Simulation summary

Q: What does transition-state theory on rev-vdW-DF2//r2SCAN+rVV10 give for the reaction HfCl4 → HfCl3* + Cl* at a full inhibitor layer of hexafluoroacetylacetone (enol) (bound by Hhfac → C5HO2F6* + ½ H2; 2.7 per nm²) on clean Cu(111) (A = 1.48 nm², P = 10 Pa) (remark: not checked against measurements; from a constrained structure, not a true saddle; the inhibitors move aside, over an unknown barrier; the product can fall back, so it assumes a further step that takes 1 s; the top may be a constrained point on the way into the layer; with estimated vibrations)?
A: The log10 of the net turnover frequency in s⁻¹ at 150 °C, neglecting competing reactions is -8.5, the log10 of the net turnover frequency in s⁻¹ at 250 °C, neglecting competing reactions is -6.6 and the log10 of the net turnover frequency in s⁻¹ at 350 °C, neglecting competing reactions is -5.3.